{"formula": "Zr₃AlO", "sg": "Cmcm", "xc": "vdW-DF3-opt1", "near-Fermi-level density of states (DOS, window half-width ≈ 0.4 eV) [states/eV per atom]": 0.622}
{"formula": "CsLi₂BiBr₆ (112̄0)", "sg": "R3̄", "case": "slab thickness = 10.4 Å", "xc": "PBEsol", "ionization potential (IP) [eV]": 6.64}
{"formula": "YFBr₂", "sg": "Immm", "case": "sheet, 3-layer stack", "xc": "r²SCAN+D3(BJ)", "electron affinity (EA) [eV]": 3.67}
{"formula": "YbPdPb", "sg": "P-62m", "case": "(10-10) surface, 6.8 Å film", "xc": "r²SCAN", "⟨dNN⟩ [angstrom]": 2.874, "separation of the film's two opposite outermost atomic planes [angstrom]": 5.186, "minimum interatomic distance [angstrom]": 2.806}
{"formula": "MoPtNi₂", "sg": "I4̄m2", "xc": "EAM (force field)", "C11 [GPa]": 117.8, "C12 [GPa]": 191.1, "C13 [GPa]": 153.5, "C33 [GPa]": 235.5, "C44 [GPa]": 75.19}
{"formula": "Cd₅S₂Te₃ (100)", "sg": "Imm2", "case": "slab thickness = 8.8 Å", "xc": "r²SCAN", "electron affinity (EA) [eV]": 3.88}
{"formula": "WMoS₂Se₂", "sg": "P2/m", "xc": "r²SCAN+D3(BJ)", "volume [Å³ per atom]": 19.2}
{"formula": "Sr3SiS", "sg": "Imma", "xc": "PBEsol", "Debye temperature from elastic constants [K]": 217.3}